First-principles data

We ran r2SCAN meta-GGA on Mn substituting for Ge in thortveitite-type In2Ge2O7 [C2/m] (1 in 6) and found that its net spin moment of the cell is 3 μB and its largest spin moment on one atom is 2.427 μB.

We ran HSE06 hybrid DFT on a neutral Cd vacancy (next to 4 Te) in Cd5S2Te3 [Imm2] (30-atom cell) (remark: doubtful: the run may have ended in a false, metastable or unconverged electronic or spin state) and found that its calculated gap between filled and empty levels is 0.000 eV.